Computed values

Task: estimate the r2SCAN+rVV10 result for one CO2 molecule in SiO<sub>2</sub> (amorphous, low density) (transition state with a closest contact of 2.93 Å between two O atoms, at the bottleneck of one cell, centered 2.91 Å from the nearest atom of the glass before insertion) (remark: the glass is a bond-switching model; one of the path's saddles is unconfirmed, so the barrier may be too low; the top is approximate, as no saddle converged).
Answer: harmonic wavenumber of the guest with the glass held still (highest mode) 2410 cm-1, harmonic wavenumber of the guest with the glass held still (2nd highest mode) 1350 cm-1, harmonic wavenumber of the guest with the glass held still (3rd highest mode) 640 cm-1, harmonic wavenumber of the guest with the glass held still (4th highest mode) 640 cm-1, harmonic wavenumber of the guest with the glass held still (5th highest mode) 100 cm-1 and harmonic wavenumber of the guest with the glass held still (6th highest mode) 80 cm-1

Task: estimate the r2SCAN+rVV10 result for one Cl2 molecule in a-GeS<sub>2</sub> (single-cell bottleneck, center-to-nearest-atom distance 2.57 Å in the pristine glass, closest approach 2.83 Å between Cl and S, evaluated at the transition state) (remark: a learned potential made the glass; for the intact gas, which may also react with the glass).
Answer: harmonic wavenumber of the guest with the glass held still (highest mode) 470 cm-1, harmonic wavenumber of the guest with the glass held still (2nd highest mode) 140 cm-1, harmonic wavenumber of the guest with the glass held still (3rd highest mode) 140 cm-1, harmonic wavenumber of the guest with the glass held still (4th highest mode) 110 cm-1 and harmonic wavenumber of the guest with the glass held still (5th highest mode) 100 cm-1

Task: estimate the r2SCAN+rVV10 result for one H2O molecule in a-As<sub>2</sub>Se<sub>3</sub> (static, min.-energy site, 1 cell, d(center–nearest atom) = 3.11 Å in pristine glass, min. contact d(H···Se) = 2.57 Å) (remark: a learned potential made the glass).
Answer: harmonic wavenumber of the guest with the glass held still (highest mode) 3680 cm-1, harmonic wavenumber of the guest with the glass held still (2nd highest mode) 3600 cm-1, harmonic wavenumber of the guest with the glass held still (3rd highest mode) 1600 cm-1, harmonic wavenumber of the guest with the glass held still (4th highest mode) 410 cm-1, harmonic wavenumber of the guest with the glass held still (5th highest mode) 390 cm-1 and harmonic wavenumber of the guest with the glass held still (6th highest mode) 270 cm-1

Task: estimate the r2SCAN+rVV10 result for one H2 molecule in a-Y<sub>2</sub>Si<sub>2</sub>O<sub>7</sub> (static, min.-energy site, 1 cell, d(center–nearest atom) = 2.52 Å in pristine glass, min. contact d(H···O) = 2.38 Å) (remark: a learned potential made the glass).
Answer: harmonic wavenumber of the guest with the glass held still (highest mode) 4280 cm-1, harmonic wavenumber of the guest with the glass held still (2nd highest mode) 720 cm-1, harmonic wavenumber of the guest with the glass held still (3rd highest mode) 560 cm-1, harmonic wavenumber of the guest with the glass held still (4th highest mode) 390 cm-1, harmonic wavenumber of the guest with the glass held still (5th highest mode) 330 cm-1 and harmonic wavenumber of the guest with the glass held still (6th highest mode) 210 cm-1

Q: What does r2SCAN+rVV10 give for one Ne atom in amorphous SnO2 (at one cell's bottleneck, in a ring of 6 Sn and 6 O atoms, centred 1.53 Å from the nearest atom of the undisturbed glass, closest contact Ne to O 2.14 Å, at the transition state) (remark: a learned potential made the glass; bonds of the glass change)?
A: The harmonic wavenumber of the guest with the glass held still (highest mode) is 400 cm-1 and the harmonic wavenumber of the guest with the glass held still (2nd highest mode) is 300 cm-1.

Task: estimate the r2SCAN+rVV10 result for one He atom in a-CaMgSi<sub>2</sub>O<sub>6</sub> (at one cell's bottleneck, in a ring of 2 Mg, 3 Si and 5 O atoms, centred 1.86 Å from the nearest atom of the undisturbed glass, closest contact He to O 2.12 Å, at the transition state) (remark: a learned potential made the glass).
Answer: harmonic wavenumber of the guest with the glass held still (highest mode) 740 cm-1 and harmonic wavenumber of the guest with the glass held still (2nd highest mode) 410 cm-1

Task: estimate the r2SCAN+rVV10 result for one CH4 molecule in a-SiCN:H with 21 at.% H (modeled as Si<sub>46</sub>N<sub>32</sub>C<sub>26</sub>H<sub>28</sub>) (at one cell's bottleneck, in a ring of 10 Si, 6 C and 4 N atoms, centred 1.82 Å from the nearest atom of the undisturbed glass, closest contact H to H 1.73 Å, at the transition state) (remark: the glass is a bond-switching model; for the intact gas, which may also react with the glass).
Answer: harmonic wavenumber of the guest with the glass held still (13th highest mode) 240 cm-1 and harmonic wavenumber of the guest with the glass held still (14th highest mode) 210 cm-1

Task: estimate the r2SCAN+rVV10 result for one CH4 molecule in a-TiSi<sub>2</sub>O<sub>6</sub> (at one cell's bottleneck, in a ring of 1 Ti, 7 Si and 8 O atoms, centred 1.74 Å from the nearest atom of the undisturbed glass, closest contact H to O 2.19 Å, at the transition state) (remark: a learned potential made the glass).
Answer: harmonic wavenumber of the guest with the glass held still (13th highest mode) 330 cm-1 and harmonic wavenumber of the guest with the glass held still (14th highest mode) 240 cm-1

Task: estimate the r2SCAN+rVV10 result for one H2 molecule in a-Y<sub>2</sub>O<sub>3</sub> (at one cell's bottleneck, in a ring of 5 Y and 5 O atoms, centred 1.3 Å from the nearest atom of the undisturbed glass, closest contact H to O 1.81 Å, at the transition state) (remark: a learned potential made the glass; bonds of the glass change; for the intact gas, which may also react with the glass).
Answer: harmonic wavenumber of the guest with the glass held still (highest mode) 3670 cm-1, harmonic wavenumber of the guest with the glass held still (2nd highest mode) 1290 cm-1, harmonic wavenumber of the guest with the glass held still (3rd highest mode) 920 cm-1, harmonic wavenumber of the guest with the glass held still (4th highest mode) 750 cm-1 and harmonic wavenumber of the guest with the glass held still (5th highest mode) 510 cm-1

Task: estimate the r2SCAN+rVV10 result for one Ne atom in a-InGaZnO<sub>4</sub> (static, min.-energy site, 1 cell, d(center–nearest atom) = 2.09 Å in pristine glass, min. contact d(Ne···O) = 2.42 Å) (remark: a learned potential made the glass).
Answer: harmonic wavenumber of the guest with the glass held still (highest mode) 290 cm-1, harmonic wavenumber of the guest with the glass held still (2nd highest mode) 120 cm-1 and harmonic wavenumber of the guest with the glass held still (3rd highest mode) 90 cm-1

Task: estimate the r2SCAN+rVV10 result for one H2O molecule in a-ZrSiO<sub>4</sub> (static, min.-energy site, 1 cell, d(center–nearest atom) = 1.96 Å in pristine glass, min. contact d(H···O) = 1.60 Å) (remark: a learned potential made the glass; bonds of the glass change; for the intact gas, which may also react with the glass).
Answer: harmonic wavenumber of the guest with the glass held still (7th highest mode) 420 cm-1, harmonic wavenumber of the guest with the glass held still (8th highest mode) 270 cm-1 and harmonic wavenumber of the guest with the glass held still (9th highest mode) 260 cm-1

Q: What does r2SCAN+rVV10 give for one H2 molecule in Si<sub>32</sub>C<sub>16</sub>O<sub>48</sub>H<sub>32</sub> supercell representing OSG (SiCOH) with one CH<sub>2</sub> bridge per three oxygen bridges (at one cell's bottleneck, in a ring of 8 Si, 2 C and 6 O atoms, centred 2.17 Å from the nearest atom of the undisturbed glass, closest contact H to H 2.06 Å, at the transition state) (remark: the glass is a bond-switching model)?
A: The harmonic wavenumber of the guest with the glass held still (highest mode) is 4460 cm-1, the harmonic wavenumber of the guest with the glass held still (2nd highest mode) is 730 cm-1, the harmonic wavenumber of the guest with the glass held still (3rd highest mode) is 500 cm-1, the harmonic wavenumber of the guest with the glass held still (4th highest mode) is 460 cm-1 and the harmonic wavenumber of the guest with the glass held still (5th highest mode) is 260 cm-1.

Q: What does r2SCAN+rVV10 give for one Kr atom in amorphous MgAl2O4 (at one cell's lowest site, centred 2.56 Å from the nearest atom of the undisturbed glass, closest contact Kr to O 2.85 Å, at rest) (remark: a learned potential made the glass)?
A: The harmonic wavenumber of the guest with the glass held still (highest mode) is 150 cm-1, the harmonic wavenumber of the guest with the glass held still (2nd highest mode) is 120 cm-1 and the harmonic wavenumber of the guest with the glass held still (3rd highest mode) is 110 cm-1.

Q: What does r2SCAN+rVV10 give for one H2O molecule in a-MgSiO<sub>3</sub> (at one cell's bottleneck, in a ring of 2 Mg, 5 Si and 7 O atoms, centred 1.75 Å from the nearest atom of the undisturbed glass, closest contact H to O 1.85 Å, at the transition state) (remark: a learned potential made the glass; for the intact gas, which may also react with the glass; one of the path's saddles is unconfirmed, so the barrier may be too low; a lower path may be missing)?
A: The harmonic wavenumber of the guest with the glass held still (highest mode) is 3790 cm-1, the harmonic wavenumber of the guest with the glass held still (2nd highest mode) is 3480 cm-1, the harmonic wavenumber of the guest with the glass held still (3rd highest mode) is 1510 cm-1, the harmonic wavenumber of the guest with the glass held still (4th highest mode) is 920 cm-1, the harmonic wavenumber of the guest with the glass held still (5th highest mode) is 610 cm-1 and the harmonic wavenumber of the guest with the glass held still (6th highest mode) is 480 cm-1.

Task: estimate the r2SCAN+rVV10 result for one NH3 molecule in borosilicate glass with four B to 15 Si (modelled as Si30B8O72) (at one cell's lowest site, centred 2.09 Å from the nearest atom of the undisturbed glass, closest contact N to B 1.65 Å, at rest) (remark: the glass is a bond-switching model).
Answer: harmonic wavenumber of the guest with the glass held still (highest mode) 3510 cm-1, harmonic wavenumber of the guest with the glass held still (2nd highest mode) 3460 cm-1, harmonic wavenumber of the guest with the glass held still (3rd highest mode) 3360 cm-1, harmonic wavenumber of the guest with the glass held still (4th highest mode) 1640 cm-1, harmonic wavenumber of the guest with the glass held still (5th highest mode) 1630 cm-1 and harmonic wavenumber of the guest with the glass held still (6th highest mode) 1370 cm-1

Q: What does r2SCAN+rVV10 give for one N2 molecule in amorphous LaAlO3 (at one cell's bottleneck, in a ring of 2 Al, 2 La and 4 O atoms, centred 1.66 Å from the nearest atom of the undisturbed glass, closest contact N to O 2.46 Å, at the transition state) (remark: a learned potential made the glass; bonds of the glass change; a lower path may be missing)?
A: The harmonic wavenumber of the guest with the glass held still (highest mode) is 2350 cm-1, the harmonic wavenumber of the guest with the glass held still (2nd highest mode) is 330 cm-1, the harmonic wavenumber of the guest with the glass held still (3rd highest mode) is 320 cm-1, the harmonic wavenumber of the guest with the glass held still (4th highest mode) is 240 cm-1 and the harmonic wavenumber of the guest with the glass held still (5th highest mode) is 170 cm-1.

Task: estimate the r2SCAN+rVV10 result for one H2O molecule in a-Nb<sub>2</sub>O<sub>5</sub> (static, min.-energy site, 1 cell, d(center–nearest atom) = 1.66 Å in pristine glass, min. contact d(H···O) = 1.54 Å) (remark: a learned potential made the glass; bonds of the glass change; for the intact gas, which may also react with the glass; counted from a lower form of the glass).
Answer: harmonic wavenumber of the guest with the glass held still (7th highest mode) 490 cm-1, harmonic wavenumber of the guest with the glass held still (8th highest mode) 290 cm-1 and harmonic wavenumber of the guest with the glass held still (9th highest mode) 150 cm-1

Task: estimate the r2SCAN+rVV10 result for one NH3 molecule in amorphous GeSe2 (at one cell's lowest site, centred 2.51 Å from the nearest atom of the undisturbed glass, closest contact N to Se 2.71 Å, at rest) (remark: a learned potential made the glass; counted from a lower form of the glass).
Answer: harmonic wavenumber of the guest with the glass held still (highest mode) 3550 cm-1, harmonic wavenumber of the guest with the glass held still (2nd highest mode) 3520 cm-1, harmonic wavenumber of the guest with the glass held still (3rd highest mode) 3410 cm-1, harmonic wavenumber of the guest with the glass held still (4th highest mode) 1620 cm-1, harmonic wavenumber of the guest with the glass held still (5th highest mode) 1620 cm-1 and harmonic wavenumber of the guest with the glass held still (6th highest mode) 1070 cm-1

Q: What does r2SCAN+rVV10 give for one CO2 molecule in amorphous SiO<sub>2</sub> with one OH group per six Si atoms (Si<sub>36</sub>O<sub>75</sub>H<sub>6</sub> model) (at one cell's bottleneck, in a ring of 11 Si and 11 O atoms, centred 1.91 Å from the nearest atom of the undisturbed glass, closest contact O to H 2.18 Å, at the transition state) (remark: the glass is a bond-switching model)?
A: The harmonic wavenumber of the guest with the glass held still (7th highest mode) is 200 cm-1 and the harmonic wavenumber of the guest with the glass held still (8th highest mode) is 140 cm-1.

Task: estimate the r2SCAN+rVV10 result for one Ne atom in amorphous ZnSnO3 (at one cell's lowest site, centred 2.23 Å from the nearest atom of the undisturbed glass, closest contact Ne to O 2.47 Å, at rest) (remark: a learned potential made the glass; a lower site may be missing).
Answer: harmonic wavenumber of the guest with the glass held still (highest mode) 280 cm-1, harmonic wavenumber of the guest with the glass held still (2nd highest mode) 200 cm-1 and harmonic wavenumber of the guest with the glass held still (3rd highest mode) 140 cm-1